DFT results

Within r2SCANh, Li6Mg6GaAlP8 (space group I-4m2) is found to have a calculated band gap with SOC of 1.98 eV, a theoretical density of 2.19 g/cm^3 and an energy above the lowest-energy combination of other phases of 78 meV atom⁻¹.